Calculated properties

proton bound to O at the head-to-tail 90° domain wall on (011) in polar orthorhombic (Pca21) HfO2, a twin that exchanges b and c, by the operation (a,c,b), charge +1, defect at (0.25, 0.75, 0.75) of the non-polar parent's cell, 3-fold O site, one defect per 74 Å² of wall | LDA on r²SCAN+rVV10 geometries (remark: not checked against measurements; the periodic cell distorts the wall's potential step; uncorrected for its images' field, which can attract the wall) | absolute energy difference between the two domains: 0.001 eV
Mn at the coincidence interface of Rh(111) with O-terminated α-quartz SiO2(0001), one solute atom per 0.81 nm², matched at 13:4 surface cells, rotated by 13.9°, SiO2 strained by -1.5% and -1.5% | DFT (PBEsol) (remark: not checked against measurements; an idealized interface, with no sites tried inside the SiO2) | minimum segregation energy over all sites, relative to a substitutional site in bulk Rh (negative if bound): -0.82 eV